Within r2SCAN molecular dynamics, one impact of a neutral 25 eV Ne atom on Si(100)-(2×1) with Cl-saturated dimers (1 Cl on each dimer Si) (normal incidence, impact parameter 1.91 Å to Si (1.2 Å below the top) and 0.14 Å to another Si (2.5 Å below the top), slab at 0 K, depths below the host's highest atom, negative above it) (remark: one trajectory, not a mean) is found to have a substrate kinetic energy E$_k$ at 26.2 fs of 0.03 eV, a substrate kinetic energy E$_k$ at 30.7 fs of 0.16 eV, a substrate kinetic energy E$_k$ at 37.3 fs of 5.18 eV, a substrate kinetic energy E$_k$ at 61.6 fs of 15.96 eV, a substrate kinetic energy E$_k$ at 120.2 fs of 4.56 eV and a substrate kinetic energy E$_k$ at 225.2 fs of 5.69 eV.